DFT results

crystal; system; method; remark; energy/enthalpy difference from AbbA BccB stacking [meV per unit cell]; perpendicular distance between facing atomic planes of neighbouring layers [Å]
parallel GaS bilayer in AbbA AbbA stacking; under a vertical pressure of 8 GPa, sites lettered from the bottom, anions in capitals; optB86b-vdW; not checked against measurements; 399.64; 3.114